Simulation summary

When Nb on In's site in InAl3As4 [P-43m] (an ordered alloy) is calculated with DD-RSH-CAM, the 0–0 transition energy for electron capture starting from charge state +1 is 1.65 eV, the Franck–Condon shift for electron capture at charge +1 is 0.16 eV, the average phonon energy ⟨ħω⟩ for electron trapping at a defect of charge +1 is 33 meV, the lower limit on the Huang–Rhys factor for electron capture by a center of charge +1 is 4.7, the classical energy barrier to non-radiative electron capture by the defect in charge state +1 is 3.55 eV and the luminescence peak if a centre of charge +1 captures an electron radiatively is 1.49 eV.
We ran DD-RSH-CAM on B_{P} in InAl3P4 [P-43m, no. 215] (an ordered alloy) and found that its zero-phonon line (ZPL) for hole capture at q = -2 is 1.28 eV, its E_rel (h⁺ capture at q = -2) is 0.28 eV, its mean phonon energy of the q → q + 1 hole-capture transition with q = -2 is 44 meV, its HR factor S, lower limit (h⁺ capture, charge state -2) is 6.3, its classical barrier for nonradiative hole capture in charge state -2 is 0.91 eV and its PL peak position for radiative hole capture by the -2 charge state is 1.01 eV.